Formula	Symmetry	Theory	Remark	Highest Γ-point phonon frequency [1/cm]
Hf3AuCu2	P4/mmm	SevenNet-l3i5 (machine-learned potential)	without LO-TO splitting	133